According to r2SCAN+rVV10, K₇O₂Cl₃ (I4/mmm) has a calculated density of 2.07 g cm⁻³, an energy above the convex hull of competing phases of 36 meV per atom and a cohesive energy Ec of 3.06 eV/atom.